{"compound": "Nb3B2", "space_group": "P4/mbm", "method": "r2SCAN", "product of λ and the phonons' mean square energy in r2SCAN, with any correction for spin-orbit coupling [meV²]": 305, "logarithmic mean energy of the phonons that couple in r2SCAN, with any correction for spin-orbit coupling [meV]": 32.1}